Relaxed structures from a DFT study of a vacancy of Mo beside O on Se's site in free-standing monolayer 2H-MoSe2

They can include metastable forms and reference structures, such as a clean host or a free molecule. Learned potentials proposed many of the starting structures, and made any amorphous part.

A slab (Mo35OSe71), relaxed in HSE06:
107
Lattice="19.6876 0 0 -9.8438 17.05 0 0 0 19" pbc="T T F"
Se -0.001 2.182 7.649
Se -1.67 4.839 7.937
Se 1.669 4.838 7.936
Se 3.197 1.873 8.005
Se 6.533 1.889 8.035
Se 9.844 1.894 8.046
Se 13.155 1.89 8.035
Se 16.49 1.873 8.007
Se 4.92 4.722 8.011
Se 8.201 4.72 8.04
Se 11.487 4.72 8.04
Se 14.767 4.722 8.012
Se -3.295 7.612 8.004
Se 3.295 7.612 8.004
Se 6.564 7.564 8.036
Se 9.843 7.556 8.043
Se 13.123 7.564 8.035
Se 0 7.656 7.971
Se -4.927 10.425 8.032
Se 4.927 10.424 8.033
Se 8.202 10.396 8.043
Se 11.485 10.396 8.042
Se -1.646 10.455 8.019
Se 1.646 10.455 8.019
Se -6.564 13.247 8.032
Se 6.562 13.245 8.033
Se 9.844 13.229 8.035
Se -3.287 13.272 8.036
Se 0 13.285 8.033
Se 3.287 13.272 8.037
Se -4.936 16.09 8.026
Se -1.648 16.114 8.042
Se 1.648 16.114 8.042
Se 4.938 16.091 8.027
Se -8.291 16.1 8.099
Se 8.297 16.099 8.106
Mo -1.48 2.929 9.526
Mo 1.479 2.928 9.527
Mo -3.288 5.709 9.642
Mo 3.287 5.707 9.641
Mo 0 5.751 9.589
Mo 6.538 0.002 9.686
Mo 9.844 0.005 9.692
Mo 13.15 0.002 9.686
Mo 4.86 2.831 9.66
Mo 8.184 2.831 9.69
Mo 11.504 2.831 9.691
Mo 14.828 2.832 9.661
Mo 6.549 5.665 9.68
Mo 9.844 5.664 9.692
Mo 13.138 5.665 9.68
Mo -4.922 8.527 9.677
Mo 4.921 8.527 9.678
Mo 8.2 8.503 9.692
Mo 11.486 8.503 9.691
Mo -1.641 8.551 9.653
Mo 1.641 8.55 9.653
Mo 9.844 11.339 9.694
Mo -3.286 11.376 9.681
Mo 0 11.386 9.675
Mo 3.286 11.376 9.682
Mo 6.563 11.353 9.691
Mo 13.124 11.353 9.69
Mo -4.933 14.208 9.687
Mo -1.645 14.218 9.688
Mo 1.645 14.218 9.688
Mo 4.932 14.208 9.688
Mo 8.207 14.157 9.693
Mo 11.481 14.158 9.696
Mo -6.614 16.989 9.665
Mo 6.614 16.989 9.67
O 0.001 2.224 10.527
Se 3.086 1.902 11.241
Se 16.601 1.904 11.243
Se -1.6 4.756 11.247
Se 1.599 4.756 11.247
Se 6.501 1.899 11.326
Se 9.844 1.896 11.339
Se 13.186 1.898 11.327
Se 4.882 4.717 11.312
Se 8.189 4.722 11.338
Se 11.499 4.722 11.338
Se 14.805 4.719 11.313
Se -3.268 7.582 11.311
Se 0 7.595 11.29
Se 3.267 7.581 11.311
Se 6.549 7.558 11.333
Se 9.844 7.556 11.343
Se 13.138 7.558 11.333
Se -4.917 10.414 11.335
Se -1.639 10.428 11.321
Se 1.638 10.427 11.321
Se 4.917 10.413 11.336
Se 8.198 10.395 11.343
Se 11.489 10.395 11.343
Se -6.556 13.245 11.35
Se -3.286 13.267 11.336
Se 0 13.271 11.335
Se 3.286 13.266 11.337
Se -8.279 16.104 11.286
Se -4.954 16.104 11.335
Se -1.654 16.113 11.336
Se 1.654 16.113 11.336
Se 4.953 16.104 11.336
Se 8.272 16.105 11.293
Se 6.557 13.247 11.35
Se 9.843 13.23 11.351

A slab (Mo35OSe71, charge -1, net moment 3 μB), relaxed in r2SCAN+rVV10:
107
Lattice="19.822 0 0 -9.911 17.1663 0 0 0 19" pbc="T T F"
Se 0.026 2.075 7.68
Se -1.664 4.828 7.921
Se 1.68 4.844 7.916
Se 0.001 7.685 7.945
Se 3.257 1.911 7.958
Se 6.589 1.911 7.997
Se 9.918 1.909 8.008
Se 13.255 1.902 8.003
Se 16.621 1.876 7.997
Se 14.879 4.749 7.981
Se 4.958 4.769 7.98
Se 8.262 4.759 8.005
Se 11.573 4.754 8.006
Se -3.309 7.649 7.972
Se 6.609 7.621 8.001
Se 9.914 7.614 8.005
Se 13.219 7.615 7.998
Se 3.312 7.655 7.973
Se -4.958 10.492 7.988
Se -1.657 10.515 7.98
Se 1.651 10.515 7.983
Se 4.95 10.488 7.994
Se 8.254 10.474 8
Se 11.563 10.474 7.996
Se -6.605 13.341 7.973
Se 6.581 13.32 7.98
Se 9.905 13.333 7.98
Se -3.308 13.362 7.988
Se -0.004 13.368 7.991
Se 3.297 13.355 7.995
Se -8.339 16.21 8.011
Se -4.978 16.212 7.975
Se -1.659 16.224 7.995
Se 1.656 16.22 8.001
Se 4.964 16.197 7.992
Se 8.299 16.168 8.028
Mo -1.448 2.915 9.539
Mo 1.533 2.92 9.516
Mo 6.585 0.001 9.644
Mo 4.908 2.865 9.633
Mo 14.935 2.85 9.64
Mo -3.303 5.736 9.62
Mo 3.31 5.747 9.622
Mo 0.004 5.771 9.577
Mo -4.951 8.585 9.645
Mo -1.65 8.602 9.626
Mo 1.649 8.601 9.628
Mo -6.607 11.44 9.647
Mo 9.91 11.428 9.65
Mo -3.308 11.453 9.643
Mo -0.005 11.458 9.642
Mo -4.971 14.308 9.638
Mo -1.659 14.315 9.648
Mo 8.228 14.253 9.637
Mo 11.567 14.279 9.627
Mo 6.648 17.098 9.646
Mo -6.647 17.164 9.617
Mo 9.909 0.002 9.657
Mo 11.588 2.85 9.661
Mo 8.25 2.854 9.659
Mo 6.602 5.711 9.654
Mo 9.917 5.708 9.662
Mo 13.235 5.705 9.652
Mo 4.95 8.584 9.65
Mo 8.259 8.57 9.659
Mo 11.569 8.569 9.656
Mo 3.299 11.447 9.65
Mo 6.596 11.427 9.656
Mo 1.648 14.31 9.654
Mo 4.952 14.293 9.652
Mo 3.32 17.163 9.655
O 0.008 2.191 10.525
Se 3.152 1.916 11.236
Se 16.711 1.899 11.237
Se -1.605 4.775 11.246
Se 1.621 4.773 11.243
Se 8.324 16.211 11.24
Se -8.374 16.258 11.198
Se 6.559 1.908 11.298
Se 9.916 1.906 11.313
Se 13.277 1.906 11.305
Se 14.91 4.749 11.296
Se 4.926 4.76 11.295
Se 8.253 4.758 11.315
Se 11.582 4.756 11.314
Se -3.289 7.63 11.289
Se -0.001 7.638 11.273
Se 3.289 7.633 11.295
Se 6.599 7.619 11.31
Se 9.916 7.618 11.315
Se 13.23 7.616 11.307
Se -4.954 10.492 11.303
Se -1.655 10.498 11.295
Se 1.642 10.495 11.298
Se 4.944 10.484 11.312
Se 8.258 10.481 11.312
Se 11.566 10.483 11.307
Se 6.593 13.334 11.32
Se -6.613 13.359 11.302
Se -3.317 13.362 11.299
Se -0.009 13.359 11.306
Se 3.297 13.351 11.31
Se 9.913 13.353 11.292
Se -5.004 16.222 11.287
Se -1.671 16.221 11.306
Se 1.657 16.217 11.31
Se 4.973 16.202 11.308

A slab (Mo35OSe71, charge -1, net moment 1 μB), relaxed in r2SCAN+rVV10:
107
Lattice="19.822 0 0 -9.911 17.1663 0 0 0 19" pbc="T T F"
Se 0.001 2.199 7.623
Se -1.681 4.865 7.931
Se 1.679 4.863 7.932
Se 3.215 1.883 7.997
Se 6.573 1.897 8.033
Se 9.91 1.902 8.045
Se 13.248 1.897 8.032
Se 16.608 1.884 7.996
Se 4.95 4.749 8.011
Se 8.254 4.748 8.039
Se 11.566 4.748 8.039
Se 14.871 4.749 8.01
Se 6.606 7.614 8.034
Se 9.91 7.605 8.041
Se 13.215 7.613 8.034
Se -3.317 7.663 8.001
Se -0.001 7.706 7.966
Se 3.315 7.663 8.001
Se -4.962 10.497 8.029
Se -1.659 10.527 8.016
Se 1.657 10.527 8.016
Se 4.961 10.497 8.029
Se 8.256 10.465 8.042
Se 11.564 10.465 8.041
Se -6.626 13.344 8.039
Se 6.624 13.344 8.038
Se 9.91 13.306 8.021
Se -3.315 13.363 8.035
Se -0.001 13.375 8.031
Se 3.313 13.363 8.034
Se -4.986 16.199 8.024
Se -1.664 16.221 8.042
Se 1.663 16.22 8.041
Se 4.985 16.199 8.023
Se -8.392 16.222 8.103
Se 8.391 16.224 8.103
Mo -1.489 2.937 9.519
Mo 1.491 2.936 9.521
Mo -3.308 5.748 9.646
Mo 3.307 5.748 9.646
Mo -0.001 5.786 9.587
Mo 6.575 -0.001 9.69
Mo 9.91 -0.001 9.697
Mo 13.246 -0.002 9.69
Mo 4.889 2.844 9.664
Mo 8.237 2.845 9.695
Mo 11.585 2.845 9.695
Mo 14.933 2.843 9.663
Mo 6.591 5.701 9.685
Mo 9.91 5.698 9.697
Mo 13.229 5.7 9.684
Mo -4.953 8.585 9.681
Mo -1.653 8.608 9.656
Mo 1.651 8.608 9.656
Mo 4.952 8.586 9.682
Mo 8.255 8.558 9.696
Mo 11.565 8.557 9.696
Mo 6.606 11.43 9.694
Mo 9.91 11.413 9.699
Mo 13.214 11.429 9.694
Mo -3.31 11.453 9.685
Mo -0.001 11.463 9.679
Mo 3.308 11.453 9.685
Mo -4.971 14.305 9.692
Mo -1.66 14.311 9.692
Mo 1.658 14.311 9.692
Mo 4.969 14.305 9.692
Mo 8.301 14.254 9.698
Mo 11.518 14.255 9.699
Mo -6.683 17.101 9.665
Mo 6.683 17.1 9.663
O 0 2.225 10.525
Se 3.094 1.913 11.247
Se 16.729 1.914 11.245
Se 6.54 1.906 11.338
Se 9.911 1.904 11.349
Se 13.281 1.906 11.337
Se 4.911 4.745 11.321
Se 14.91 4.744 11.321
Se -1.61 4.779 11.25
Se 1.608 4.779 11.25
Se 8.242 4.75 11.348
Se 11.579 4.75 11.348
Se -3.289 7.633 11.322
Se -0.001 7.641 11.297
Se 3.287 7.633 11.322
Se 6.59 7.608 11.343
Se 13.23 7.607 11.343
Se -4.952 10.486 11.347
Se -1.651 10.498 11.331
Se 1.649 10.498 11.331
Se 4.95 10.486 11.347
Se -3.314 13.357 11.347
Se -0.001 13.361 11.345
Se 3.313 13.357 11.347
Se -8.377 16.227 11.288
Se -5.007 16.216 11.343
Se -1.671 16.22 11.346
Se 1.67 16.22 11.346
Se 5.007 16.216 11.342
Se 8.375 16.227 11.285
Se 9.91 7.605 11.353
Se 8.251 10.464 11.353
Se 11.569 10.463 11.353
Se -6.62 13.343 11.352
Se 6.618 13.344 11.352
Se 9.91 13.306 11.377

A slab (Mo35OSe71, charge -1, net moment 5 μB), relaxed in r2SCAN+rVV10:
107
Lattice="19.822 0 0 -9.911 17.1663 0 0 0 19" pbc="T T F"
Se -0.001 1.926 7.702
Se -1.662 4.786 7.9
Se 1.661 4.786 7.9
Se -3.308 7.635 7.944
Se 3.307 7.635 7.944
Se -0.001 7.657 7.919
Se -6.583 13.346 7.939
Se 6.581 13.346 7.939
Se -4.935 16.203 7.944
Se 4.933 16.203 7.944
Se 3.257 1.913 7.956
Se 6.591 1.907 7.984
Se 9.91 1.91 7.991
Se 13.229 1.907 7.984
Se 16.562 1.913 7.955
Se 4.959 4.761 7.956
Se 8.259 4.76 7.984
Se 11.562 4.76 7.984
Se 14.862 4.761 7.957
Se 6.609 7.623 7.97
Se 9.91 7.622 7.979
Se 13.212 7.623 7.97
Se -4.953 10.488 7.961
Se -1.652 10.503 7.951
Se 1.651 10.503 7.951
Se 4.951 10.488 7.962
Se 8.258 10.489 7.971
Se 11.562 10.489 7.971
Se -3.295 13.355 7.968
Se -0.001 13.362 7.966
Se 3.294 13.355 7.968
Se 9.91 13.368 7.976
Se -8.276 16.231 8.012
Se -1.649 16.22 7.98
Se 1.647 16.22 7.98
Se 8.273 16.23 8.012
Mo -1.509 2.879 9.525
Mo 1.505 2.88 9.527
Mo 9.91 0.002 9.642
Mo 4.916 2.867 9.618
Mo 8.247 2.857 9.643
Mo 11.573 2.857 9.643
Mo 14.904 2.866 9.618
Mo -3.301 5.724 9.593
Mo -0.001 5.74 9.555
Mo 3.3 5.724 9.593
Mo 6.597 5.717 9.628
Mo 9.91 5.718 9.64
Mo 13.223 5.717 9.628
Mo -4.949 8.579 9.616
Mo -1.649 8.587 9.596
Mo 1.648 8.587 9.596
Mo 4.948 8.579 9.616
Mo 8.255 8.582 9.629
Mo 11.566 8.582 9.629
Mo -6.598 11.444 9.619
Mo -3.3 11.442 9.617
Mo -0.001 11.447 9.614
Mo 3.298 11.442 9.617
Mo 6.596 11.445 9.62
Mo 9.91 11.446 9.624
Mo -8.206 14.264 9.618
Mo -4.953 14.305 9.62
Mo -1.648 14.308 9.629
Mo 1.646 14.308 9.629
Mo 4.952 14.305 9.62
Mo 8.204 14.263 9.619
Mo -6.566 17.151 9.599
Mo -3.31 17.16 9.633
Mo 3.308 17.16 9.634
Mo 6.566 17.152 9.599
O -0.002 2.132 10.514
Se -8.356 16.267 11.114
Se 8.356 16.268 11.113
Se 3.162 1.914 11.222
Se 16.658 1.913 11.223
Se -1.612 4.75 11.225
Se 1.61 4.751 11.225
Se -0.001 7.62 11.242
Se 6.564 1.909 11.285
Se 9.91 1.909 11.298
Se 13.256 1.909 11.285
Se 4.924 4.764 11.273
Se 8.248 4.768 11.293
Se 11.573 4.768 11.293
Se 14.897 4.764 11.273
Se -3.288 7.619 11.26
Se 3.286 7.619 11.26
Se 6.595 7.628 11.281
Se 9.91 7.632 11.288
Se 13.225 7.628 11.28
Se -4.948 10.484 11.274
Se -1.648 10.483 11.266
Se 1.647 10.482 11.267
Se 4.947 10.484 11.275
Se 8.254 10.496 11.279
Se 11.567 10.496 11.279
Se -6.585 13.346 11.295
Se -3.302 13.347 11.277
Se -0.001 13.346 11.282
Se 3.3 13.347 11.277
Se 6.583 13.345 11.296
Se 9.91 13.378 11.267
Se -4.969 16.206 11.293
Se -1.658 16.212 11.292
Se 1.656 16.212 11.292
Se 4.967 16.206 11.293

A slab (Mo35OSe71, charge -1, net moment 1 μB), relaxed in HSE06:
107
Lattice="19.6876 0 0 -9.8438 17.05 0 0 0 19" pbc="T T F"
Se 0.002 2.201 7.633
Se -1.666 4.841 7.938
Se 1.668 4.842 7.939
Se 3.19 1.874 8.01
Se 6.53 1.885 8.042
Se 13.159 1.885 8.04
Se 16.5 1.874 8.006
Se 4.917 4.719 8.019
Se 8.2 4.717 8.047
Se 11.489 4.717 8.046
Se 14.771 4.72 8.018
Se -3.293 7.615 8.009
Se 3.294 7.615 8.01
Se 6.562 7.563 8.042
Se 9.844 7.554 8.049
Se 13.126 7.564 8.041
Se 0 7.662 7.975
Se -4.927 10.428 8.037
Se 4.927 10.427 8.037
Se 8.201 10.394 8.049
Se 11.487 10.395 8.049
Se -1.647 10.459 8.025
Se 1.646 10.459 8.025
Se 9.845 13.215 8.029
Se -6.577 13.255 8.046
Se -3.291 13.274 8.044
Se -0.001 13.287 8.04
Se 3.289 13.273 8.042
Se 6.575 13.25 8.044
Se -4.948 16.089 8.03
Se 1.652 16.113 8.05
Se 4.947 16.089 8.027
Se 9.844 1.891 8.054
Se -8.337 16.112 8.116
Se -1.652 16.113 8.051
Se 8.329 16.105 8.105
Mo -1.481 2.933 9.524
Mo 1.483 2.934 9.525
Mo -3.284 5.713 9.645
Mo 3.285 5.713 9.647
Mo 0 5.756 9.591
Mo 6.532 -0.001 9.693
Mo 9.844 0.001 9.699
Mo 13.156 0 9.69
Mo 4.859 2.828 9.666
Mo 8.182 2.828 9.696
Mo 11.507 2.828 9.696
Mo 14.831 2.827 9.663
Mo 6.548 5.664 9.685
Mo 9.844 5.661 9.697
Mo 13.141 5.664 9.684
Mo -4.919 8.53 9.682
Mo 4.92 8.529 9.683
Mo 8.2 8.5 9.697
Mo 11.488 8.5 9.696
Mo -1.641 8.555 9.657
Mo 1.64 8.555 9.657
Mo 9.844 11.335 9.699
Mo -3.287 11.378 9.687
Mo 0 11.388 9.681
Mo 3.286 11.377 9.687
Mo 6.561 11.352 9.695
Mo 13.126 11.353 9.695
Mo -4.935 14.209 9.695
Mo -1.647 14.217 9.694
Mo 1.647 14.217 9.694
Mo 4.934 14.208 9.691
Mo 8.24 14.153 9.696
Mo 11.445 14.155 9.7
Mo -6.627 16.983 9.669
Mo 6.629 16.981 9.665
O 0 2.226 10.521
Se 3.073 1.907 11.24
Se 16.616 1.905 11.237
Se -1.597 4.758 11.248
Se 1.598 4.758 11.249
Se 6.497 1.895 11.331
Se 9.845 1.893 11.343
Se 13.192 1.895 11.33
Se 4.879 4.715 11.315
Se 8.188 4.72 11.342
Se 11.502 4.72 11.341
Se 14.81 4.715 11.313
Se -3.266 7.584 11.315
Se 0 7.598 11.293
Se 3.266 7.584 11.316
Se 6.547 7.557 11.337
Se 9.845 7.554 11.346
Se 13.141 7.557 11.336
Se -4.918 10.417 11.34
Se -1.639 10.43 11.326
Se 1.639 10.43 11.326
Se 4.917 10.416 11.341
Se 8.196 10.393 11.346
Se 11.492 10.393 11.346
Se -6.572 13.252 11.347
Se -3.29 13.268 11.342
Se 0 13.273 11.34
Se 3.291 13.268 11.34
Se 6.57 13.253 11.346
Se -8.32 16.112 11.283
Se -4.969 16.105 11.343
Se -1.658 16.112 11.341
Se 1.659 16.112 11.34
Se 4.969 16.105 11.339
Se 8.315 16.11 11.281
Se 9.842 13.216 11.367

A slab (Mo35OSe71, charge -1, net moment 3 μB), relaxed in HSE06:
107
Lattice="19.6876 0 0 -9.8438 17.05 0 0 0 19" pbc="T T F"
Se 0.03 2.084 7.684
Se -1.651 4.802 7.926
Se 1.67 4.82 7.922
Se 3.241 1.901 7.96
Se 6.547 1.899 8.002
Se 9.853 1.896 8.014
Se 13.168 1.888 8.01
Se 16.519 1.858 8.012
Se 4.927 4.74 7.986
Se 8.208 4.726 8.01
Se 11.495 4.72 8.011
Se 14.78 4.715 7.987
Se -3.287 7.598 7.977
Se 0.002 7.638 7.951
Se 3.291 7.607 7.98
Se 6.565 7.57 8.008
Se 9.847 7.561 8.011
Se 13.13 7.562 8.003
Se -4.925 10.421 7.992
Se -1.646 10.446 7.985
Se 1.64 10.446 7.99
Se 4.916 10.418 8.002
Se 8.196 10.401 8.008
Se 11.486 10.4 8.002
Se -6.562 13.249 7.974
Se 6.535 13.229 7.99
Se 9.836 13.237 7.987
Se -3.287 13.272 7.993
Se -0.004 13.279 7.998
Se 3.274 13.264 8.004
Se -8.295 16.102 8.019
Se -4.946 16.102 7.977
Se -1.648 16.114 8.001
Se 1.645 16.11 8.009
Se 4.93 16.083 8
Se 8.243 16.056 8.041
Mo -1.43 2.91 9.543
Mo 1.536 2.909 9.511
Mo 3.246 0.002 9.612
Mo 6.539 0 9.641
Mo 4.878 2.848 9.63
Mo 14.836 2.832 9.64
Mo -3.281 5.698 9.618
Mo 0.005 5.739 9.577
Mo 3.291 5.712 9.621
Mo -4.918 8.527 9.642
Mo -1.639 8.546 9.624
Mo 1.639 8.546 9.628
Mo 9.843 11.346 9.649
Mo -6.562 11.363 9.644
Mo -3.287 11.375 9.64
Mo -0.006 11.382 9.642
Mo 8.174 14.147 9.641
Mo -4.94 14.212 9.633
Mo -1.649 14.219 9.646
Mo 11.489 14.175 9.624
Mo 9.841 0.002 9.657
Mo 8.197 2.836 9.658
Mo 11.512 2.83 9.66
Mo 6.56 5.673 9.652
Mo 9.851 5.669 9.661
Mo 13.146 5.665 9.65
Mo 4.917 8.527 9.65
Mo 8.205 8.511 9.659
Mo 11.492 8.508 9.655
Mo 6.55 11.348 9.657
Mo 3.276 11.37 9.651
Mo 1.636 14.213 9.654
Mo 4.916 14.196 9.655
Mo 3.299 17.045 9.656
Mo 6.597 16.969 9.652
O 0.003 2.189 10.517
Se 3.136 1.904 11.224
Se 16.602 1.886 11.229
Se 1.613 4.747 11.235
Se -1.594 4.753 11.241
Se -8.326 16.148 11.184
Se 8.26 16.094 11.243
Se 6.516 1.896 11.287
Se 9.85 1.893 11.305
Se 13.19 1.893 11.297
Se 4.895 4.73 11.287
Se 8.199 4.726 11.307
Se 11.505 4.723 11.306
Se 14.81 4.717 11.288
Se -3.267 7.579 11.279
Se -0.001 7.591 11.266
Se 3.267 7.583 11.288
Se 6.555 7.567 11.302
Se 9.851 7.565 11.307
Se 13.142 7.563 11.297
Se -4.921 10.421 11.293
Se -1.646 10.428 11.286
Se 1.63 10.425 11.291
Se 4.91 10.413 11.306
Se 8.203 10.408 11.305
Se 11.49 10.41 11.298
Se 6.547 13.242 11.316
Se -6.569 13.268 11.294
Se -3.297 13.272 11.288
Se -0.011 13.27 11.298
Se 3.273 13.26 11.305
Se 9.849 13.257 11.284
Se -4.973 16.111 11.278
Se -1.662 16.111 11.296
Se 1.644 16.108 11.303
Se 4.934 16.088 11.308

A slab (Mo35OSe71, charge -1, net moment 1 μB), relaxed in HSE06:
107
Lattice="19.6876 0 0 -9.8438 17.05 0 0 0 19" pbc="T T F"
Se 0 2.199 7.633
Se -1.666 4.842 7.938
Se 1.669 4.839 7.939
Se 3.192 1.874 8.008
Se 6.531 1.884 8.041
Se 13.16 1.884 8.04
Se 16.501 1.871 8.008
Se 4.919 4.718 8.019
Se 8.201 4.716 8.046
Se 11.49 4.716 8.046
Se 14.773 4.718 8.018
Se -3.292 7.614 8.01
Se 3.295 7.614 8.008
Se 6.564 7.562 8.041
Se 9.846 7.553 8.049
Se 13.128 7.562 8.042
Se 0.002 7.661 7.975
Se -4.926 10.427 8.038
Se 4.929 10.426 8.037
Se 8.203 10.393 8.049
Se 11.489 10.393 8.049
Se -1.646 10.458 8.025
Se 1.647 10.458 8.025
Se 9.846 13.214 8.029
Se -6.575 13.252 8.045
Se -3.29 13.273 8.044
Se 0 13.285 8.04
Se 3.291 13.272 8.043
Se 6.577 13.251 8.044
Se -4.948 16.088 8.03
Se 4.947 16.086 8.027
Se 9.845 1.889 8.054
Se -8.335 16.109 8.112
Se -1.651 16.111 8.051
Se 1.652 16.111 8.05
Se 8.33 16.104 8.107
Mo -1.477 2.934 9.523
Mo 1.487 2.931 9.526
Mo -3.282 5.711 9.646
Mo 3.286 5.712 9.646
Mo 0.001 5.755 9.59
Mo 6.532 -0.001 9.692
Mo 9.844 0 9.699
Mo 4.859 2.826 9.665
Mo 8.183 2.827 9.696
Mo 11.508 2.826 9.695
Mo 14.832 2.826 9.664
Mo 6.55 5.663 9.685
Mo 9.846 5.66 9.697
Mo 13.143 5.662 9.685
Mo -4.918 8.528 9.683
Mo 4.921 8.528 9.682
Mo 8.202 8.499 9.696
Mo 11.49 8.498 9.696
Mo -1.639 8.553 9.657
Mo 1.642 8.553 9.657
Mo 9.846 11.333 9.699
Mo -3.285 11.376 9.687
Mo 0.001 11.387 9.681
Mo 3.288 11.376 9.687
Mo 6.563 11.351 9.695
Mo 13.127 11.352 9.695
Mo -4.934 14.208 9.693
Mo -1.646 14.216 9.694
Mo 1.648 14.215 9.694
Mo 4.935 14.207 9.692
Mo 8.243 14.151 9.697
Mo 11.448 14.155 9.698
Mo -6.63 16.983 9.667
Mo 3.313 17.048 9.691
Mo 6.627 16.976 9.665
O 0.003 2.224 10.521
Se 3.075 1.906 11.24
Se 16.618 1.903 11.235
Se -1.595 4.756 11.248
Se 1.599 4.757 11.247
Se 6.498 1.894 11.331
Se 9.846 1.892 11.343
Se 13.194 1.893 11.33
Se 4.88 4.714 11.314
Se 8.189 4.719 11.342
Se 11.503 4.718 11.341
Se 14.812 4.713 11.314
Se -3.264 7.582 11.315
Se 0.002 7.596 11.292
Se 3.268 7.583 11.315
Se 6.549 7.556 11.336
Se 9.846 7.553 11.346
Se 13.143 7.556 11.336
Se -4.917 10.415 11.341
Se -1.638 10.429 11.326
Se 1.64 10.429 11.325
Se 4.919 10.415 11.34
Se 8.198 10.392 11.345
Se 11.493 10.391 11.346
Se -6.57 13.252 11.347
Se -3.29 13.267 11.342
Se 0.001 13.271 11.34
Se 3.291 13.266 11.341
Se 6.572 13.251 11.346
Se -8.319 16.11 11.282
Se -4.97 16.105 11.341
Se -1.658 16.111 11.341
Se 1.659 16.111 11.34
Se 4.969 16.102 11.341
Se 8.318 16.11 11.28
Se 9.845 13.215 11.367

A slab (Mo35OSe71, charge -2, net moment 2 μB), relaxed in r2SCAN+rVV10:
107
Lattice="19.822 0 0 -9.911 17.1663 0 0 0 19" pbc="T T F"
Se -0.002 2.176 7.634
Se -1.68 4.866 7.934
Se 1.677 4.865 7.934
Se 3.215 1.88 8.009
Se 6.573 1.9 8.041
Se 13.247 1.901 8.04
Se 16.604 1.879 8.009
Se 4.948 4.755 8.017
Se 8.254 4.752 8.048
Se 11.566 4.752 8.048
Se 14.873 4.756 8.017
Se 6.604 7.618 8.043
Se 9.91 7.611 8.049
Se 13.216 7.618 8.043
Se -3.314 7.665 8.01
Se -0.001 7.705 7.976
Se 3.313 7.665 8.01
Se -4.957 10.497 8.034
Se -1.656 10.525 8.024
Se 1.654 10.526 8.024
Se 4.956 10.497 8.035
Se 8.255 10.472 8.048
Se 11.565 10.471 8.048
Se -6.611 13.339 8.036
Se 6.609 13.338 8.036
Se 9.912 13.316 8.02
Se -3.306 13.359 8.039
Se -0.001 13.372 8.036
Se 3.305 13.359 8.038
Se -4.966 16.194 8.021
Se -1.659 16.219 8.045
Se 1.657 16.219 8.044
Se 4.967 16.195 8.02
Se 9.91 1.904 8.051
Se -8.347 16.205 8.095
Se 8.345 16.201 8.087
Mo -1.489 2.95 9.529
Mo 1.483 2.948 9.531
Mo -0.001 5.789 9.598
Mo 9.91 0 9.702
Mo 8.239 2.847 9.701
Mo 11.581 2.847 9.701
Mo 4.89 2.853 9.669
Mo 14.929 2.853 9.668
Mo 6.59 5.705 9.692
Mo 9.91 5.704 9.704
Mo 13.23 5.705 9.692
Mo -3.307 5.754 9.654
Mo 3.306 5.753 9.653
Mo -4.95 8.59 9.689
Mo -1.651 8.611 9.664
Mo 1.649 8.611 9.664
Mo 4.949 8.59 9.689
Mo 8.255 8.564 9.703
Mo 11.566 8.564 9.702
Mo -6.599 11.431 9.698
Mo 6.598 11.432 9.699
Mo 9.91 11.422 9.701
Mo -3.305 11.452 9.692
Mo -0.001 11.464 9.686
Mo 3.304 11.452 9.692
Mo -4.959 14.302 9.694
Mo -1.654 14.311 9.698
Mo 1.654 14.311 9.697
Mo 4.958 14.303 9.692
Mo 8.282 14.253 9.686
Mo 11.54 14.252 9.691
Mo -6.649 17.098 9.663
Mo 6.648 17.1 9.664
Mo -3.327 17.16 9.694
Mo 3.325 17.161 9.692
O -0.001 2.185 10.487
Se 3.1 1.903 11.248
Se 16.717 1.904 11.249
Se 6.539 1.906 11.339
Se 13.28 1.907 11.338
Se 4.909 4.749 11.328
Se 14.911 4.749 11.328
Se -1.611 4.782 11.267
Se 1.609 4.781 11.266
Se -3.287 7.636 11.33
Se -0.001 7.642 11.306
Se 3.286 7.635 11.33
Se 6.59 7.613 11.349
Se 13.23 7.613 11.349
Se -1.649 10.499 11.339
Se 1.647 10.499 11.339
Se -8.359 16.227 11.265
Se -4.993 16.211 11.348
Se 4.991 16.212 11.347
Se 8.36 16.235 11.257
Se 9.91 1.905 11.355
Se 8.242 4.753 11.354
Se 11.579 4.753 11.353
Se 9.91 7.611 11.359
Se -4.949 10.489 11.354
Se 4.948 10.489 11.354
Se 8.252 10.475 11.355
Se 11.568 10.474 11.355
Se -6.613 13.346 11.353
Se 6.614 13.349 11.351
Se 9.91 13.328 11.366
Se -3.309 13.356 11.352
Se 0 13.361 11.352
Se 3.308 13.357 11.352
Se -1.666 16.219 11.353
Se 1.666 16.219 11.352
